Simulation summary

DFT-r2SCAN run on Fe2P-type Pd2Ge, (0001) in-plane biaxial strain of +3%, no out-of-plane cell relaxation finished: calculated band gap = 0.00 eV
r²SCAN+D3(BJ) run on BiPSe2I2 [Pm, #6] (remark: without LO-TO splitting) finished: highest zone-center phonon frequency = 332 cm⁻¹